DFT results

PbSn2Te3 [Immm], (010) surface, 9.5 Å film; HSE06; surface energy 0.2 J/m²
Sr2MgAu3Al4 [P-4m2], neutral Mg-on-Au antisite (4-fold site), 30-atom cell; r2SCAN; density of states within about 0.4 eV of the Fermi level 0.459 states/eV per atom